Simulation summary

Si-O bond of Si(OH)₂-O in the Si(OH)₂O(SiH₂O)₄ ring broken by aqueous H₂F₃⁻, as a cluster model of SiO₂, associative pathway, 3 additional explicit waters, etchant concentration 1 mol/L / ωB97M-V/SMD//B3LYP-D4 (remark: this method missed its lab check) / Gibbs energy change ΔG for forming the prereaction complex from the separated reactants at 25 °C: 6.3 kJ/mol / Gibbs free energy of the first transition state (Si-F bond formation and H transfer) relative to the separated reactants at 25 °C: 35.8 kJ/mol / ΔG(INT) vs. separated reactants (adduct, 25 °C): 20.9 kJ/mol / G_rel of the second TS (Si–O bond rupture with 2 H transfers, 25 °C, isolated reactants = 0): 36.4 kJ/mol / G_rel of the product complex (25 °C, reference: infinitely separated reactants): -1.1 kJ/mol
SiH(OH)₂-GeH₃ + HF₂⁻ + NH₄⁺ reaction (aqueous, Si-Ge cleavage, SiGe cluster model), associative route in 1 M pre-associated etchant with 3 extra explicit solvent waters / LC-ωPBE-D3(BJ)/SMD//B3LYP-D4 (remark: this method missed its lab check) / Gibbs energy change ΔG for forming the prereaction complex from the separated reactants at 25 °C: 18.6 kJ/mol / free energy of the Si–F bond-forming transition state TS1 relative to the isolated reactants at 25 °C: 52.8 kJ/mol / relative Gibbs energy of intermediate 1 (adduct, 25 °C, separated reactants = 0): 32.0 kJ/mol / Gibbs free energy of TS2 (Si–Ge bond cleavage) relative to the separated reactants at 25 °C: 67.1 kJ/mol / Gibbs free energy of the second intermediate (bond cleaved, new group on the central atom) relative to the separated reactants at 25 °C: 40.6 kJ/mol / G_rel of the product complex (25 °C, reference: infinitely separated reactants): -88.6 kJ/mol
aqueous cleavage of the Si-O bond of Si-OH at a bridgehead of the cage Si(OSiH2O)3SiH (a cluster model of SiO2) by H3PO4, associative pathway, 3 additional explicit waters, etchant concentration 1 mol/L / LC-ωPBE-D3(BJ)/SMD//B3LYP-D4 (remark: this method missed its lab check) / Gibbs energy change ΔG for forming the prereaction complex from the separated reactants at 25 °C: 21.8 kJ/mol / free energy of the Si–O bond-forming transition state TS1 relative to the isolated reactants at 25 °C: 61.4 kJ/mol / relative Gibbs energy of intermediate 1 (adduct, 25 °C, separated reactants = 0): 49.8 kJ/mol / relative free energy at 25 °C of the adduct formed as the second intermediate, with the sum of the isolated reactants set to zero: 57.3 kJ/mol / ΔG‡ for Si-O bond cleavage via TS3 measured from the separated reactants at 25 °C: 62.6 kJ/mol / G_rel of the product complex (25 °C, reference: infinitely separated reactants): 15.5 kJ/mol
cleavage of the Si-Si linkage in the Si cluster model SiH₃-SiH₃ by aqueous F⁻, no extra explicit H2O, [etchant] = 1 M, associative mechanism / DLPNO-CCSD(T)/CBS//B3LYP-D4 plus ωB97M-V/SMD solvation (remark: this method missed its lab check; with so few waters the separated reactants lie too high, so the etchant seems too reactive) / Gibbs energy change ΔG for forming the prereaction complex from the separated reactants at 25 °C: 13.0 kJ/mol / free energy of the Si–F bond-forming transition state TS1 relative to the isolated reactants at 25 °C: 19.3 kJ/mol / ΔG(INT) vs. separated reactants (adduct, 25 °C): -24.3 kJ/mol / G_rel of the product complex (25 °C, reference: infinitely separated reactants): 8.4 kJ/mol
the aqueous cleavage of the Si-N bond of Si(OH)3-NHSi(OH)3 (a cluster model of silicon nitride) by F⁻ with NH4⁺, 3 further explicit waters, etchant at 1 mol/L, its parts already together, associative path / PBE0-D3(BJ)/SMD//B3LYP-D4 (remark: this method missed its lab check) / Gibbs energy change ΔG for forming the prereaction complex from the separated reactants at 25 °C: -4.0 kJ/mol / free energy of the Si–F bond-forming transition state TS1 relative to the isolated reactants at 25 °C: 35.1 kJ/mol / relative Gibbs energy of intermediate 1 (adduct, 25 °C, separated reactants = 0): 18.9 kJ/mol / free energy of the hydrogen-transfer transition state TS2 with respect to the isolated reactants at 25 °C: 29.9 kJ/mol / relative free energy at 25 °C of the adduct formed as the second intermediate, with the sum of the isolated reactants set to zero: -0.4 kJ/mol / ΔG‡ for Si-N bond cleavage via TS3 measured from the separated reactants at 25 °C: 18.9 kJ/mol
the aqueous cleavage of the Sn-N bond of SnF3-NHSn(OH)3 (a cluster model of the oxidised surface of a nitride of Sn) by OH⁻, 3 further explicit waters, etchant at 1 mol/L, hydrolysis / PBE0-D3(BJ)/SMD//B3LYP-D4 (remark: this method missed its lab check; includes the metal's uptake of water; the metal may hold too few waters; forms with a further bridge, which can be much lower, were left out) / Gibbs energy change ΔG for forming the prereaction complex from the separated reactants at 25 °C: -230.8 kJ/mol / G_rel of the product complex (25 °C, reference: infinitely separated reactants): -225.5 kJ/mol
Si-Si bond oxidation by CH3CO3H with HF in aqueous solution, Si(SiH₃)₃-SiH₃ cluster model of silicon, 3 more explicit waters, c(etchant) = 1 mol/L, etchant preassembled, oxidation in multiple steps / ωB97M-V/SMD//B3LYP-D4 (remark: this method missed its lab check) / Gibbs energy change ΔG for forming the prereaction complex from the separated reactants at 25 °C: 23.3 kJ/mol / Gibbs free energy of the first transition state (Si-O bond formation and H transfer) relative to the separated reactants at 25 °C: 110.6 kJ/mol / free energy ΔG_int at 25 °C of the reaction intermediate prior to bond scission relative to the free reactants: 96.8 kJ/mol / Gibbs free energy of TS2 (Si–O formation, Si–Si and O–O cleavage, H transfer) relative to the separated reactants at 25 °C: 111.5 kJ/mol / G_rel of the product complex (25 °C, reference: infinitely separated reactants): -447.5 kJ/mol
aqueous In(OH)₂(H₂O)-AsH₂ + HCl reaction (In–As cleavage, InAs cluster model), 3 additional explicit water molecules, 1 M preassociated etchant, incoming ligand binds to the metal first / PBE0-D3(BJ)/SMD//B3LYP-D4 (remark: this method missed its lab check; includes the metal's uptake of water; the metal may hold too few waters) / Gibbs energy change ΔG for forming the prereaction complex from the separated reactants at 25 °C: -51.8 kJ/mol / Gibbs free energy change from the isolated reactants to the first transition state, where the indium–chlorine bond forms and the indium–oxygen bond breaks, at 25 °C: -27.2 kJ/mol / free energy of intermediate 2, with the bond unbroken and a new non-aqua ligand on the metal centre, relative to the isolated reactants at 25 °C: -13.3 kJ/mol / G_rel of the product complex (25 °C, reference: infinitely separated reactants): -6.1 kJ/mol